- amorphous silicon oxyfluoride (SiOF) whose F atomic fraction is 7% (represented by Si36F8O68), reaction Si-F + H2 → Si-H + HF of one molecule with one Si-F bond, at one 1.58 Å bond picked as typical, with the attacked Si bonded to F at 1.58, O at 1.60, O at 1.61 and O at 1.61 Å, and the leaving F to 1 Si: transition-state theory on r2SCAN+rVV10 (remark: not checked against measurements; the glass is a bond-switching model; no tunnelling or back reaction) log10 of the frequency factor in s⁻¹ at 900 °C, zero-point term included 10.1
- non-crystalline SiCN hydrogenated to 39 at.% H (cell formula Si36N22C28H54), reaction Si-H + CH3OH → Si-OCH3 + H2 of one molecule with one Si-H bond, at one 1.49 Å bond picked as typical, with the attacked Si bonded to 2 H and 2 C, and the leaving H to 1 Si: transition-state theory on r2SCAN+rVV10 (remark: not checked against measurements; the glass is a bond-switching model; no tunnelling or back reaction) log10 of the frequency factor in s⁻¹ at 25 °C, zero-point term included 13.9, log10 rate coefficient (s⁻¹, molecule already at the bond, 400 °C) -1.0, lg r at 400 °C (reaction frequency r per bond in s⁻¹, gas uptake equilibrated at 1 bar) -5.1, log10 of the frequency factor in s⁻¹ at 400 °C, zero-point term included 12.8, log10 rate coefficient (s⁻¹, molecule already at the bond, 900 °C) 4.5, lg r at 900 °C (reaction frequency r per bond in s⁻¹, gas uptake equilibrated at 1 bar) -0.9